First-principles data

According to DFT-LDA, GdScO<sub>3</sub> crystallized in a perovskite lattice (coherent (111) film at +2% biaxial strain, one P21/c domain, pseudocubic axes a, b, c from shortest to longest, 0 K, strain held constant) (remark: not checked against measurements) has an out-of-plane ε<sub>r</sub> between E = −1 and +1 MV/cm of 25.7, an out-of-plane polarization change ΔP<sub>⊥</sub> under an applied field of 1 MV/cm of 2.19 μC/cm² and a stored energy density at an out-of-plane field of 1 MV/cm of 1.10 J/cm³. According to r2SCAN+rVV10, the ligand transfer F* + TiCl4 → Cl* + TiFCl3, which hands Cl to a top Sc atom (originally bonded to 6 F) on ScF<sub>3</sub>(100) surface at a six-coordinate site (cell area 1.62 nm²) (remark: this method missed its lab check on barriers; a higher saddle may lie on the way; a lower path may exist) has an intrinsic activation energy (relative to the adsorbed reactant) of 0.79 eV, a TS energy relative to separated reactants of -0.94 eV and a reverse barrier from the adsorbed products of 0.01 eV. According to HSE06-D3(BJ)//r2SCAN+rVV10, the reaction O-H* + InMe3 → O-InMe2* + CH4 (first ligand exchange) on hydroxylated monoclinic HfO2(-111), with 2.3 terminal OH, 2.3 bridging OH and 2.3 H2O per nm² (1.31 nm² cell) (remark: not checked against measurements; other bonds change too) has an adsorption energy before reaction, E(adsorbed) − E(separated) of -1.14 eV. At the transition-state theory with Eckart tunneling on ωB97M-V//ωB97X-D3(BJ) level, the gas-phase abstraction Rh(EtCp)(CO)2 + Br → Rh(cyclo[C(CHCH3)CHCHCHCH])(CO)2 + HBr (remark: not checked against measurements; the pair may be trapped as a complex) shows a log₁₀[k<sub>∞</sub>(100 °C)/(cm³ molec⁻¹ s⁻¹)] of -12.7, a log₁₀[k<sub>∞</sub>(200 °C)/(cm³ molec⁻¹ s⁻¹)] of -12.6, a log₁₀[k<sub>∞</sub>(300 °C)/(cm³ molec⁻¹ s⁻¹)] of -12.4 and a log₁₀[k<sub>∞</sub>(400 °C)/(cm³ molec⁻¹ s⁻¹)] of -12.3. According to r2SCAN molecular dynamics, the antimony recoil atom in GaSb (gallium antimonide) (F-43m, cubic) (PKA bonded to 4 Ga, 144-atom supercell, T = 0 K, recoil about 3° off [111] and 68° from the direction to a bonded neighbor, impact parameter 2.3 Å with the Ga atom 4.5 Å ahead) has a maximum PKA displacement at a recoil energy of 6.91 eV of 2.47 angstrom, a maximum PKA displacement at a recoil energy of 8.29 eV of 2.75 angstrom, a maximum PKA displacement at a recoil energy of 9.95 eV of 3.14 angstrom, a maximum PKA displacement at a recoil energy of 10.9 eV of 3.57 angstrom, a maximum PKA displacement at a recoil energy of 11.9 eV of 5.79 angstrom and a maximum PKA displacement at a recoil energy of 13.1 eV of 5.83 angstrom. According to r2SCAN meta-GGA, tungsten-site potassium in WC (tungsten carbide) (P-6m2, hexagonal) (element-rich limits at μ<sub>i</sub> = μ<sub>i</sub>(pure element) or where a vacancy formation energy reaches zero, other compounds neglected) (remark: not checked against measurements; may not be converged with the cell's size) has a dissolution energy of K from bulk K (W-rich) of 11.17 eV and a dissolution energy of K from bulk K (C-rich) of 10.70 eV. According to transition-state theory on RPBE//r2SCAN+rVV10, the reaction Sn-O-H* + InMe3 → Sn-O-InMe2* + CH4 (next cycle's ligand exchange; following O-H* + SnCl4 → O-SnCl3* + HCl and then O-SnCl3* + H2O → O-SnCl2(OH)* + HCl and then O-SnCl2(OH)* + H2O → O-SnCl(OH)2* + HCl and then O-SnCl(OH)2* + H2O → O-Sn(OH)3* + HCl; the grafted Sn is bonded to one O and one OH of the surface) on α-cristobalite SiO<sub>2</sub>(101) at a hydroxyl coverage of 4.9 nm⁻² (one OH per silanol Si) (simulation cell of area 1.63 nm²) (remark: r2SCAN+rVV10 missed its lab check on barriers; other bonds change too; the starting surface has a lower form) has a log10 of the reaction rate per free site (s⁻¹) from the gas phase at 1 Torr and 100 °C of -9.1, a log10 of the reaction rate per free site (s⁻¹) from the gas phase at 1 Torr and 200 °C of -7.3, a log10 of the reaction rate per free site (s⁻¹) from the gas phase at 1 Torr and 300 °C of -6.1 and a log10 of the reaction rate per free site (s⁻¹) from the gas phase at 1 Torr and 400 °C of -5.3. According to r2SCAN with semicore states, an O atom (bonded to 4 Zn at 1.92 to 2.14 Å) in amorphous In-Zn-O with In:Zn = 1:2 (quenched structure 7, no defects) (remark: such values missed their lab check; a learned potential made the glass; the sign means little, as η is near 1) has a ¹⁷O quadrupolar coupling constant C_Q of 2.28 MHz. At the optB86b-vdW on r2SCAN geometries level, Mg in solid solution in Ni<sub>2</sub>Si (nickel silicide) (Pnma, orthorhombic) (element-rich limits at μ<sub>i</sub> = μ<sub>i</sub>(pure element) or where a vacancy formation energy reaches zero, other compounds neglected) (remark: not checked against measurements; the whole cell distorts, so it may depend on the cell's size; this route is in doubt) shows an equilibrium E<sub>a</sub> for interstitial diffusion from the ground-state site, Ni-rich of 5.45 eV and an equilibrium E<sub>a</sub> for interstitial diffusion from the ground-state site, Si-rich of 4.49 eV. At the r2SCAN meta-GGA level, ZrSi<sub>2</sub> (zirconium silicide) (Cmcm, orthorhombic) (C49 phase (c < a < b setting), (010)[001] shear, remaining stress components relaxed to zero) shows a strain energy at 17.5% shear strain of 162.3 meV/atom, a strain energy at 19.2% shear strain of 189.3 meV/atom and a strain energy at 21% shear strain of 214.8 meV/atom. According to r2SCAN meta-GGA, silicon-site gallium paired with interstitial oxygen in 4H-SiC (P6<sub>3</sub>mc, hexagonal) (global-minimum configuration found for each charge state) (remark: not checked against measurements) has a lowest principal value of the force dipole tensor at defect charge q = 0 (positive when it dilates the crystal) of 13.5 eV, a second-largest principal component of the elastic dipole tensor for charge state 0 (positive if the defect expands the lattice) of 15.4 eV and a highest principal component of the elastic dipole tensor, P<sub>max</sub> (charge state 0, positive for expansion of the host) of 32.7 eV. According to r2SCAN meta-GGA, a Zn atom (neighbours O at 1.98, 2.00 and 2.00 Å; H at 1.65 Å; nearest metal In at 2.94 Å; 1.65 Å from the defect) at interstitial H (charge -1; as H on metal; nearest metals Zn at 1.7 Å, Ga at 2.0 Å, Zn at 2.0 Å, Ga at 3.1 Å and Zn at 3.2 Å) in amorphous In-Ga-Zn-O (In:Ga:Zn = 2:1:2) (remark: such values missed their lab check; a learned potential made the glass; usually not the lowest form at this charge) has a ⁶⁷Zn C_Q of -14.7 MHz and a η<sub>Q</sub> of 0.68. At the PBE0-D3(BJ)//ωB97X-D3(BJ) level, gaseous Ru(CO)2(tBu-dad) (name: dicarbonyl(1,4-di-tert-butyl-1,4-diazabutadiene)ruthenium) (remark: the singlet is spin-contaminated, so the true gap is probably about twice this; a ground state's spin is unsure) shows a ΔE<sub>elec</sub>(singlet − triplet) of 0.03 eV. According to HISS, interstitial H in amorphous In-Ga-Mg oxide (In:Ga:Mg = 1:1:1) (154-atom sample no. 5) (remark: a learned potential made the glass; the activation energy is too high, to judge by measurements on In-Ga-Zn oxides) has a macroscopic migration barrier, highest saddle on the easiest long-range path minus deepest-site energy, q = +1 of 2.05 eV. At the r2SCAN+rVV10 level, Mg/Nb co-doped tetragonal HfO<sub>2</sub> (P42/nmc) with 6.25% Mg and 12.5% Nb on the cation sites (zero pressure, one Hf<sub>26</sub>Nb<sub>4</sub>Mg<sub>2</sub>O<sub>64</sub> SQS) (remark: this method missed its lab check; the tetragonal cell is distorted, and is tetragonal only on average) shows an E − E_Pca2_1 of 53.5 meV per formula unit. According to HSE06 hybrid DFT, aluminum-site zinc paired with a vacancy on the aluminum sublattice in sapphire (Al<sub>2</sub>O<sub>3</sub>) (charge -1, spin 3/2, about C1 symmetry, nucleus: O with 2 Al at 1.85 to 1.91 Å and 1 Zn at 2.14 Å, 3.12 Å from the atom with the most spin) (remark: the ground state is unsure) has a ¹⁷O Fermi contact term of -15.9 MHz, an anisotropic ¹⁷O hyperfine coupling constant b (A∥ = a + 2b) of -38.6 MHz, a ¹⁷O quadrupole coupling constant of -13.9 MHz, a quadrupolar asymmetry parameter η<sub>Q</sub> of 0.38, a Voronoi spin population of the atom of 0.761 electrons and a l = 0 projected spin population in the atom's PAW sphere of 0.012 electrons.